crystal; case; theory; remark; change in surface dipole moment per simulation cell upon adsorption (positive when its positive end faces outward) [e Å]; ZPE correction to E_ads [eV]; harmonic ΔS of adsorption at 250 °C and 1 bar [J/(mol K)]
amorphous Al₂O₃ film surface with an areal OH density of 7.2/nm²; trimethylaluminium adsorbed, 1.11 nm² cell; r²SCAN+rVV10; "includes a surface proton's move; one patch of a glass that a learned potential made; the slab has a lower form"; -0.42; 0.12; -200
amorphous SiO₂ with a methylated surface, used as a model of SiOCH, having 2.8 Si-CH₃ and 1.4 OH per square nanometer; FC6H4NH2 adsorbed, 1.45 nm² cell; r²SCAN+rVV10; "one patch of a glass that a learned potential made; the slab may have a lower form"; 0.04; 0.06; -185
a-Si₃N₄ with 4.3 NH₂/nm² and 4.3 NH/nm²; benzenethiol adsorbed, 1.16 nm² cell; r²SCAN+rVV10; "one patch of a glass that a learned potential made; the slab has a lower form"; -0.35; 0.03; -174